Simulation summary

gas-phase ion-pair formation e⁻ + Cu(acac)(PH3) → Cu(PH3)⁺ + acac⁻ + e⁻, acac: acetylacetonato
functional: ωB97M-V//ωB97X-D3(BJ)
remark: not checked against measurements
thermochemical threshold energy at 0 K: 7.30 eV

gas-phase reaction e + ReS → Re⁺ + S + 2e
functional: PBE0-D3(BJ)//ωB97X-D3(BJ)
remark: not checked against measurements; a ground state's spin is unsure
thermochemical threshold energy at 0 K: 11.62 eV

gas-phase electron-impact dissociative ionization AuCl(C2H4) + e⁻ → C2H4⁺ + AuCl + 2e⁻
functional: r2SCAN-D4//ωB97X-D3(BJ)
remark: not checked against measurements
thermochemical threshold energy at 0 K: 12.51 eV

the gas-phase ion-pair formation e⁻ + SbH2(iPr) → SbH(iPr)⁺ (rearranged) + H⁻ + e⁻
functional: B2GP-PLYP-D3(BJ)//ωB97X-D3(BJ)
remark: not checked against measurements
thermochemical threshold energy at 0 K: 9.80 eV

gas-phase dissociative ionization e⁻ + Hhfac → CF3C(O)CHC(CF2)OH + F⁺ + 2 e⁻, parent molecule: hexafluoroacetylacetone (enol)
functional: r2SCAN-D4//ωB97X-D3(BJ)
thermochemical threshold energy at 0 K: 22.13 eV

gas-phase dissociative electron attachment e⁻ + Rh(hfac)(CO)2 → Rh(CO)2 + hfac⁻, hfac: hexafluoroacetylacetonato
functional: ωB97M-V//ωB97X-D3(BJ)
remark: not checked against measurements
thermochemical threshold energy at 0 K: 0.38 eV

gas-phase dissociative ionization e⁻ + SeHPh → SeH⁺ + Ph + 2 e⁻
functional: r2SCAN-D4//ωB97X-D3(BJ)
remark: not checked against measurements
thermochemical threshold energy at 0 K: 12.83 eV

gas-phase dissociative ionization e⁻ + SiMe2 → SiMe + CH3⁺ + 2 e⁻
functional: PBE0-D3(BJ)//ωB97X-D3(BJ)
remark: not checked against measurements
thermochemical threshold energy at 0 K: 13.05 eV

gas-phase dissociative electron attachment e⁻ + SeMeCl → SeCl + CH3⁻
functional: r2SCAN-D4//ωB97X-D3(BJ)
remark: not checked against measurements
thermochemical threshold energy at 0 K: 2.54 eV

electron-attachment-induced fragmentation of vapor-phase TaClBr into TaCl⁻ and neutral Br
functional: r2SCAN-D4//ωB97X-D3(BJ)
remark: not checked against measurements; includes a large, rough spin-orbit shift; a ground state's spin is unsure
thermochemical threshold energy at 0 K: 3.53 eV

dissociative attachment process e + WOCl4(C2H4) → Cl⁻ + WOCl3(C2H4) in the gas phase
functional: PBE0-D3(BJ)//ωB97X-D3(BJ)
remark: not checked against measurements
thermochemical threshold energy at 0 K: -0.82 eV

electron-attachment-induced fragmentation of vapor-phase NbO2Cl into NbOCl⁻ and neutral O
functional: B2GP-PLYP-D3(BJ)//ωB97X-D3(BJ)
remark: not checked against measurements
thermochemical threshold energy at 0 K: 5.33 eV

the gas-phase dissociative electron attachment e⁻ + SnH3(iPr) → SnH2(iPr)⁻ + H
functional: B2GP-PLYP-D3(BJ)//ωB97X-D3(BJ)
remark: not checked against measurements
thermochemical threshold energy at 0 K: 1.37 eV

gas-phase dissociative electron attachment e⁻ + TiEtCl2 → TiEtCl + Cl⁻
functional: r2SCAN-D4//ωB97X-D3(BJ)
remark: not checked against measurements
thermochemical threshold energy at 0 K: 1.37 eV

dissociative attachment process e + IrCl(OH) → Cl⁻ + Ir(OH) in the gas phase
functional: r2SCAN-D4//ωB97X-D3(BJ)
remark: not checked against measurements
thermochemical threshold energy at 0 K: 0.63 eV

electron-impact ion-pair formation from gas-phase OsS2 giving OsS⁺ and S⁻
functional: r2SCAN-D4//ωB97X-D3(BJ)
remark: not checked against measurements; a ground state's spin is unsure
thermochemical threshold energy at 0 K: 11.40 eV

the gas-phase dissociative electron attachment e⁻ + Si(OH)(OMe)3 → Si(OMe)3 + OH⁻
functional: B2GP-PLYP-D3(BJ)//ωB97X-D3(BJ)
remark: not checked against measurements
thermochemical threshold energy at 0 K: 4.10 eV

gas-phase dissociative ionization e⁻ + SH(NEtMe) → S(NEtMe)⁺ + H + 2 e⁻
functional: B2GP-PLYP-D3(BJ)//ωB97X-D3(BJ)
remark: not checked against measurements
thermochemical threshold energy at 0 K: 10.34 eV

electron-impact ion-pair formation from gas-phase Ru(C2H4)(CO)2 producing Ru(CO)2⁻ and C2H4⁺
functional: PBE0-D3(BJ)//ωB97X-D3(BJ)
remark: not checked against measurements
thermochemical threshold energy at 0 K: 10.50 eV

electron-impact ion-pair formation from gas-phase GeH3F giving GeH2F⁺ and H⁻
functional: r2SCAN-D4//ωB97X-D3(BJ)
remark: not checked against measurements
thermochemical threshold energy at 0 K: 11.16 eV

gas-phase dissociative electron attachment e⁻ + GaH2(NHtBu) → GaH2 + NHtBu⁻
functional: B2GP-PLYP-D3(BJ)//ωB97X-D3(BJ)
remark: not checked against measurements
thermochemical threshold energy at 0 K: 3.07 eV

the gas-phase dissociative electron attachment e⁻ + MoO(NH2) → MoO + NH2⁻
functional: B2GP-PLYP-D3(BJ)//ωB97X-D3(BJ)
remark: not checked against measurements
thermochemical threshold energy at 0 K: 3.43 eV

gas-phase dissociative ionization e⁻ + SiH2(NsBu2) → SiH(NsBu2)⁺ + H + 2 e⁻
functional: ωB97M-V//ωB97X-D3(BJ)
remark: not checked against measurements
thermochemical threshold energy at 0 K: 9.65 eV

BCl2⁺ + BCl2 + 2e⁻ channel in electron ionization of gaseous B2Cl4, parent molecule: diboron tetrachloride
functional: B2GP-PLYP-D3(BJ)//ωB97X-D3(BJ)
remark: not checked against measurements
thermochemical threshold energy at 0 K: 11.57 eV